Calculated properties

Fe, (110)-oriented film, about 11 Å thick, with Rh for the outermost Fe by DFT-PBEsol (remark: doubtful) → mean distance to the nearest neighbour 2.393 Å, height between the outermost atoms 9.886 Å, distance from a replaced site to the nearest atom of the rest of the film 2.486 Å
L12 ZrIr3 (Pm-3m), (111) surface, 13.8 Å film by DFT-PBE → mean distance to the nearest neighbour 2.767 Å, distance between the film's outermost nuclei 11.46 Å, shortest distance between two atoms 2.746 Å
ScNbCo₂Sb₂ (R3m, no. 160), (112̄0) surface plane, 4.2 Å film by DFT (LDA) → mean distance to the nearest neighbour 2.340 Å, distance between the film's outermost nuclei 2.599 Å, shortest distance between two atoms 2.201 Å
GeSe₂ (P3̄m1, no. 164), ultrathin sheet, 1 layer by PBE+D3(BJ) → mean distance to the nearest neighbour 2.569 Å, height between the outermost atoms 3.045 Å, lattice constant a 3.585 Å
CdBiO₂Cl (P2₁/m, no. 11), ultrathin sheet, 2 layers by PBE+D3(BJ) → mean distance to the nearest neighbour 2.241 Å, height between the outermost atoms 12.13 Å, mean spacing of the layers 6.037 Å
Hf4Se3S5 (Cm), sheet, 2 layers by PBE+D3(BJ) → mean distance to the nearest neighbour 2.572 Å, height between the outermost atoms 9.213 Å, mean spacing of the layers 5.942 Å
Li₂PdO₂ (Immm, no. 71), (010) surface plane, 5.7 Å film by DFT-PBEsol → mean distance to the nearest neighbour 1.926 Å, distance between the film's outermost nuclei 3.851 Å, shortest distance between two atoms 1.887 Å
GaAl₂PAs₂ (I4̄m2, no. 119), (100) surface plane, 8.0 Å film by DFT-PBE → mean distance to the nearest neighbour 2.411 Å, distance between the film's outermost nuclei 6.565 Å, shortest distance between two atoms 2.351 Å